compound & space group & method & strongest infrared line wavenumber [1/cm] & maximum IR mode intensity [km/mol] & ΣI_IR [km/mol] & highest longitudinal-optic (LO) polar mode frequency [1/cm] \\
\hline
SrBiO(BO3) & P2_1/c, No. 14 & r2SCAN & 1243 & 1768 & 6126 & 1337 \\
BaIn2O4 & P2_1/m, No. 11 & r2SCAN & 338 & 1249 & 4511 & 550 \\
2H-MoS2 & P63/mmc & r²SCAN+rVV10 and r²SCAN & 384 & 36.7 & 40.8 & 471 \\
SrGeOS2 & P2_12_12_1, No. 19 & r2SCAN & 744 & 409 & 2229 & 834 \\
AgCu3In4Te8 & P1, No. 1 & r²SCAN+rVV10 and r²SCAN & 165 & 234 & 1609 & 181 \\
In2TeS2 & I4_1md, No. 109 & r²SCAN+rVV10 and r²SCAN & 242 & 621 & 1138 & 324 \\
GaCr3HfSe8 & R3m, No. 160 & r²SCAN and PBEsol+U & 249 & 1225 & 2248 & 286 \\
barium hydride & Pnma, No. 62 & r2SCAN & 526 & 1700 & 6760 & 1027 \\
Ba3Rh(BO3)3 & R-3 & r2SCAN & 1147 & 5225 & 13375 & 1296 \\
PdN2F3 & C2/m, No. 12 & r²SCAN+rVV10 and HSE06 & 523 & 569 & 1009 & 2406 \\
indium vanadate-III & - & r2SCAN & 688 & 1729 & 5039 & 1008 \\
TlBiP2S6 & P2_1, No. 4 & r2SCAN & 644 & 548 & 3708 & 658 \\
WMoTe3Se & P3m1, No. 156 & r²SCAN+rVV10 and r²SCAN & 241 & 150 & 382 & 296 \\
AgGaTeS & Cc, No. 9 & r²SCAN+rVV10 and r²SCAN & 335 & 281 & 958 & 364 \\
CaRh2O4 & Pnma, No. 62 & r2SCAN & 604 & 600 & 3566 & 668 \\
BaAg2GeSe2S2 & C2, No. 5 & r²SCAN+rVV10 and r²SCAN & 381 & 303 & 1599 & 399 \\
layered antiperovskite Li7O2Br3 & - & r2SCAN & 370 & 2230 & 5671 & 615 \\
SrFeOS & P2_1/m, No. 11 & r²SCAN and HSE06 & 310 & 710 & 2169 & 490 \\
TiV2MoO6 & R3, No. 146 & r²SCAN+U and HSE06 & 448 & 2614 & 11996 & 699 \\
BaSr2Sb2 & P-3m1 & r²SCAN+rVV10 and r²SCAN & 134 & 422 & 823 & 162 \\
Na3BeAlSi2O8 & P21212 & r2SCAN & 947 & 1555 & 9057 & 1121 \\
NaNbS2 & P63/mmc & r2SCAN & 236 & 149 & 284 & 417 \\
AgAuAl2Te4 & I-4, No. 82 & r²SCAN+rVV10 and r²SCAN & 312 & 714 & 1735 & 328 \\
MgNi2O4 & I41/a & PBEsol+U & 552 & 792 & 3125 & 670 \\
Ga2AlTe3 & C2/m & r²SCAN+rVV10 and r²SCAN & 262 & 210 & 870 & 373 \\
CuAsO2 & C2, No. 5 & r2SCAN & 631 & 582 & 2372 & 807 \\
CrZrF6 & I4/mmm, No. 139 & r²SCAN+U and HSE06 & 515 & 1779 & 3126 & 660 \\
CaSc2HfO6 & R3, No. 146 & r2SCAN & 327 & 2035 & 10367 & 705 \\
Ba(SCN)Cl & P2_1/m, No. 11 & r2SCAN & 2113 & 1328 & 1784 & 2147 \\
terbium formate & R3m, No. 160 & r2SCAN & 1600 & 3896 & 7095 & 3065 \\
La2AgAlS5 & Cmc21 & r2SCAN & 205 & 752 & 4678 & 475 \\
Tl2TiGe3O9 & P6_3/m, No. 176 & r2SCAN & 753 & 3489 & 14933 & 892 \\